First-principles data

r2SCAN run on Sc₂WRh₅B₂ in P4/mbm, No. 127 finished: reflectivity (450 nm) = 49 %, reflectivity (550 nm) = 45 %, reflectivity (633 nm) = 47 %, reflectivity (650 nm) = 48 %
r²SCAN+rVV10 run on Bi₂SnS₄ in C2/m, No. 12 finished: theoretical rate of change of the minimum vertical gap with the natural logarithm of volume = 0.74 eV, bulk modulus = 42.0 GPa
r2SCAN run on Au₃GaAl₂ in P2₁/m, No. 11 finished: atomic volume = 17.2 Å3/atom
r2SCAN run on Ni3InGa2 in P6/mmm finished: absolute value of eQV_zz/h at the indium nucleus = 662 MHz, highest ν_NQR(In) = 110 MHz, zz component of the Ga electric-field-gradient tensor in its principal axis system = -11.4 ×10²¹ V/m², asymmetry parameter η of the Ga EFG tensor = 0.00, absolute value of eQV_zz/h at the gallium nucleus = 47.0 MHz, highest ν_NQR(Ga) = 23.5 MHz
r2SCAN run on LaPdGe₂ in Immm, No. 71 finished: Im ε_inter at ħω = 0.5 eV = 46, Im ε_inter at ħω = 0.75 eV = 30, Im ε_inter at ħω = 1 eV = 29, Im ε_inter at ħω = 1.25 eV = 25, Im ε_inter at ħω = 1.5 eV = 22, Im ε_inter at ħω = 2 eV = 17
r2SCAN run on Na₂Lu(CO₃)(PO₄) in P2₁/m, No. 11 finished: splitting of the top two valence bands = 0.00 eV
r2SCAN run on Ag6AtCl5 in C2/m finished: hole mass mh at 10 degrees from [101] = 0.65 m0, hole mass mh at 10 degrees from [10−1] = 0.86 m0, mh* (∥ b) = 2.3 m0
r2SCAN run on PbGdF₅ in C2/c, No. 15 finished: net magnetization = 1.00 μB/atom
r²SCAN+rVV10 run on SrCa₂F in Fd-3m, No. 227 finished: unscreened intraband plasma energy = 2.65 eV, lowest bulk plasmon energy = 4.08 eV, transparency bandwidth above the plasmon resonance = 0.16 eV, plasmonic quality factor −ε1/ε2 at 633 nm = 0.91, fraction of incident sunlight absorbed by an opaque specimen = 33 %, T_lum (film thickness 10 nm) = 66 %
r²SCAN+rVV10 run on AgSb₂TeS₃ in R-3m, No. 166 finished: mean atoms-in-molecules (AIM) charge on Ag = 0.42 e, mean atoms-in-molecules (AIM) charge on Sb = 1.17 e, mean atoms-in-molecules (AIM) charge on Te = -0.27 e, mean atoms-in-molecules (AIM) charge on S = -0.83 e
r2SCAN run on Ni₇Ga₃ in C2/m, No. 12 finished: net magnetization = 0.00 μB/atom
r2SCAN run on YCo₆As₄ in P-6m2, No. 187 finished: ħω_p = 1.55 eV, Fermi-surface rms average of vF = 1.71 ×10⁵ m/s, ρ0λ product = 39.5 ×10⁻¹⁶ Ω m², ωp,min = 0.97 eV, ħω_p (max) = 2.30 eV, resistivity scaling figure of merit ρλ for the best axis = 18.9 ×10⁻¹⁶ Ω m²
r2SCAN run on LaBiO₃ in R-3, No. 148 finished: absolute value of eQV_zz/h at the bismuth nucleus = 540 MHz, highest ν_NQR(Bi) = 90.1 MHz, zz component of the O electric-field-gradient tensor in its principal axis system = 5.00 ×10²¹ V/m², asymmetry parameter η of the O EFG tensor = 0.52, absolute value of eQV_zz/h at the oxygen nucleus = 3.09 MHz, highest ν_NQR(O) = 0.886 MHz
r²SCAN+U+rVV10 run on Cs₃VCl₇ in P4/mbm, No. 127 finished: theoretical VBM–CBM gap = 0.97 eV
r2SCAN run on ScZr₂NiCu₂Al₃ in Amm2, No. 38 (remark: metallic, and in good metals electrons carry most of the heat) finished: K/G = 1.90, longitudinal sound velocity = 6.21 km/s, shear-wave speed cs = 3.45 km/s, average speed of sound = 3.85 km/s, ΘD = 452 K, lower limit of lattice thermal conductivity = 1.1 W m-1 K-1
r²SCAN shifted to the HSE06 gap run on CsRbCdSn in P2₁/m, No. 11 finished: static refractive index n(0) = 3.17, ε∞ = 10.0, n(589 nm) = 3.74, birefringence Δn at long wavelengths = 0.647, refractive-index anisotropy at 589 nm = 1.576, direct optical absorption onset E_onset at 1 μm⁻¹ = 0.84 eV